* Rb$_{2}$Zn$_{2}$OSe$_{2}$ (C2/m, no. 12): r2SCAN meta-GGA average Zn nearest-neighbor distance 1.889 Å